Crystal  Symmetry  Functional  Modulus of rigidity [GPa]  Young's modulus (Y) [GPa]  ν  Theoretical density [g cm⁻³]  Inverse volume compressibility [GPa]  Universal anisotropy factor A$_{U}$
Zn$_{2}$Ca$_{3}$Si$_{4}$  C2/m, #12  r²SCAN  49.1  118  0.20  3.21  61.0  0.50
ZrY$_{5}$  Amm2, #38  r²SCAN  27.3  68.4  0.25  4.72  46.3  0.04
Ta$_{15}$Ba$_{2}$O$_{32}$  R$\bar{3}$, #148  r²SCAN  79.1  201  0.27  9.30  146  0.16
AlGaTeO$_{6}$  P4$_{2}$nm, #102  r²SCAN  130  325  0.26  5.92  219  0.86